DFT results

At the PET-MAD-S 1.6 (machine-learned potential) level, a neutral Ta-on-W antisite defect (site 1 of 3) in TaW5 (space group C2/m) (36-site supercell, μ_Ta at the Ta-rich limit) shows a formation energy of -0.3 eV. At the HSE level, the (110) surface plane of MnCoPt2Ni2 (space group P2/m) (13.7 Å thin film) shows a WF of 4.4 eV. According to r²SCAN, a neutral Bi-on-Ir antisite defect in Ir2BiO6 (space group P-31m) (27-atom host supercell, chemical potentials taken from the elemental phases) (remark: not the ground state) has a formation energy of -0.5 eV. According to r²SCAN, Fe6GaGe (space group Fm-3m) has a magnetic moment per atom of 1.9 μ_B/atom. According to PBEsol+DMFT, a neutral Ta vacancy (site 1 of 5) in Ta14WMo (space group P4/mmm) (32-atom supercell) has a maximum PM-phase persistent d-shell moment of 0.083 μB and a largest unscreened (instantaneous) d-shell local moment of 1.756 μB. According to HSE, the (010) surface plane of ZrNiGe (space group Pnma) (3.9 Å thin film) (remark: doubtful: it includes the strain energy of another functional's geometry) has a surface formation energy of 2.0 J/m^2. At the r²SCAN+D4 level, a neutral Hg-on-Li antisite defect in Li2HgBr4 (space group I-42m) (35-atom host supercell, chemical potentials taken from the elemental phases) shows a formation energy of 3.7 eV. According to HISS+SOC, the (100) surface plane of CsClF2 (space group C2/m) (12.5 Å thin film) has an electron affinity of 2.3 eV.